Computed values

reduced-density amorphous InGaZnO₄ (ρ = 4.75 g cm⁻³), In atom (bonded to 6 O at 2.02 to 2.57 Å), undefected host, quenched structure no. 3
functional: HSE06 on r²SCAN geometries
remark: such values missed their lab check, which had only other elements; a learned potential made the glass
¹¹⁵In C_Q: -239 MHz